DFT results

Calculations on the reaction MoO2F2(g) + H2O(g) → Mo(s) + 3/2 O2(g) + 2 HF(g) with CCSD(T) with measured sublimation enthalpies yield a ΔH(298 K) of reaction of 6.76 eV. With r²SCAN, we obtain for a Zn atom (bonded to 4 O at 1.91 to 2.25 Å) in amorphous InGaZnO4 of low density (4.75 g/cm³) (defect-free, quenched sample 8) (remark: such values missed their lab check; a learned potential made the glass) a nuclear quadrupole coupling constant C_Q of ⁶⁷Zn of 33.0 MHz and a quadrupolar asymmetry parameter ηQ of 0.46. With GGA-PBEsol, we obtain for La migration by the interstitial mechanism in diamond cubic Si (space group Fd-3m) (path: the lowest for long-range travel, charge +3) (remark: a change of spin could lower the barrier) a diffusion energy barrier of 0.89 eV. With RPBE//r2SCAN+rVV10, we obtain for an inhibitor layer of chlorotrimethylsilane (bound by SiMe3Cl → SiC3H8Cl* + ½ H2) on bare Ru(0001) (1.57 nm² cell) (remark: r2SCAN+rVV10 missed its lab check on layers' densities and losses; a denser layer of further products may form; a molecule has in effect broken; another form might fill its gaps) a full-layer coverage, until sites run out or further molecules gain over 0.7 eV less than the first of 1.9 molecules per nm². With r2SCAN-D4//PBE0-D3(BJ), we obtain for the gas-phase reaction Al(CH3CH(CH2)CH3)2(Me-amd) → Al(CH3CH(CH2)CH2)(Me-amd) + CH3CH(CH3)CH3 (Me-amd: N,N'-dimethylacetamidinate) (remark: not checked against measurements) a molar reaction enthalpy at 298 K of 91.4 kJ/mol. With binary-encounter-Bethe (BEB) theory on Hartree-Fock orbitals with an ωB97M-V threshold, we obtain for gaseous RhCp(CO)(PMe3) (name: carbonyl(cyclopentadienyl)(trimethylphosphine)rhodium) (remark: not checked against measurements; Hartree-Fock's electronic state may differ from DFT's) an ionization rate constant Kiz for Maxwellian electrons at Te = 2 eV of 1.6e-15 m³/s, an ionization rate constant Kiz for Maxwellian electrons at Te = 3 eV of 8.8e-15 m³/s, an ionization rate constant Kiz for Maxwellian electrons at Te = 5 eV of 4.6e-14 m³/s and an ionization rate constant Kiz for Maxwellian electrons at Te = 10 eV of 2.2e-13 m³/s. With PBE0-D3(BJ) on r2SCAN+rVV10 geometries, we obtain for the reaction Zr-O + NH3 → Zr-NH2 + H-O of one molecule with one Zr-O bond in amorphous-phase ZrO2 (single reaction site picked for a low TS: breaking bond 2.02 Å, first shell of attacked Zr 6 O, first shell of leaving O 3 Zr, angles to the bond at leaving atom 130° and 132°) (remark: not checked against measurements; a learned potential made the glass; other bonds change too; the search is unsure in glasses with a metal) a pre-reactive complex energy relative to the separated reactants (free molecule and empty glass) of -0.25 eV. Calculations on the reaction Hf(NEtMe)4 → Hf(NEtMe)3* + NEtMe* (Hf(NEtMe)4 = tetrakis(ethylmethylamido)hafnium) at a full inhibitor layer of ethanol (bound by EtOH → C2H5O* + ½ H2; 4.7 per nm²), less one molecule per cell, on clean (111) surface of copper (1.48 nm² surface unit cell, gas-phase pressure of 10 Pa) with transition-state theory on rev-vdW-DF2//r2SCAN+rVV10 (remark: not checked against measurements; a product has no bond to the surface, and might desorb; from a constrained structure, not a true saddle; includes a rearrangement of the surface; the inhibitors move aside, over an unknown barrier; the product can fall back, so it assumes a further step that takes 1 s; with estimated vibrations) yield a log10 of the net turnover frequency in s⁻¹ at 150 °C, neglecting competing reactions of -4.5, a log10 of the net turnover frequency in s⁻¹ at 250 °C, neglecting competing reactions of -6.5 and a log10 of the net turnover frequency in s⁻¹ at 350 °C, neglecting competing reactions of -8.1. With harmonic transition-state theory on optB88-vdW//rev-vdW-DF2, we obtain for dissociation of adsorbed SiFN(CH3)2 into SiN(CH3)2* and F* on Si-terminated TaSi2(10-12) (remark: the same calculation in rev-vdW-DF2 missed its lab check on barriers) a log10(k1/s⁻¹), forward step, T = 200 °C of 4.2, a log10(k1/s⁻¹), forward step, T = 300 °C of 5.9, a log10(k1/s⁻¹), forward step, T = 400 °C of 7.1 and a log10 of the reverse rate constant in s⁻¹ at 300 °C, per site at unit coverages of 6.0. Calculations on the reaction MoNF3* → MoF3* + N* on Mo/N-terminated β-Mo2N(001) with rev-vdW-DF2 (remark: this method puts whole depositions too far uphill) yield a reaction energy with each species adsorbed separately of 0.47 eV. With r2SCAN+rVV10, we obtain for a fully strained (unrelaxed in-plane) epitaxial Au layer on Hf(0001) (3 atomic layers thick) (remark: the slab's magnetism may be an artefact) a WF of 5.22 eV, a nearest-neighbor distance from the first layer to substrate Hf of 2.83 Å, an unsigned Hirshfeld spin moment per atom in the outermost layer of 0.00 μ_B and a top-layer d-band centroid relative to the Fermi energy of -3.25 eV. Calculations on NO adsorbed on bare α-quartz SiO2(0001), closed by siloxane bridges (coverage 0.70 per nm², intact) with RPBE-D3//r2SCAN+rVV10 (remark: not checked against measurements) yield an electronic adsorption energy ΔE_ads, exothermic negative of -0.13 eV. Calculations on AlI(ad) + H(ad) → Al(ad) + HI(ad) on Al/Sc-terminated Al3Sc(111) with rev-vdW-DF2 (remark: this method puts whole depositions too far uphill) yield a reaction energy with each species adsorbed separately of 1.57 eV. Calculations on the Σ21 (4-21)[11-2] symmetric tilt grain boundary in rock-salt TiN with r²SCAN (remark: not checked against measurements) yield a work of decohesion to relaxed, pristine free surfaces of 2.87 J/m2 and a work of cohesion of the perfect crystal across the grain-boundary planes of 5.27 J/m2. Calculations on a Ca(In) center in c-In2O3 (charge 0, spin 1/2, on the In site with 6 O at a mean 2.18 Å, about C1 symmetry, nucleus: In with 6 O at 2.13 to 2.29 Å, 4.83 Å from the atom with the most spin) with DD-PBE0 on HSE06 geometries (remark: a lower, rearranged state exists) yield a NQCC of ¹¹⁵In of -97.9 MHz and a local spin population from Voronoi analysis of 0.000 electrons. With rev-vdW-DF2, we obtain for cyclo[CH2CH2CHCHCH2CHCHCH] adsorbed on the Al-terminated (001) surface of θ-CuAl2 (remark: this method missed its lab check) a formation energy relative to CH4(g) and H2(g) of 7.13 eV.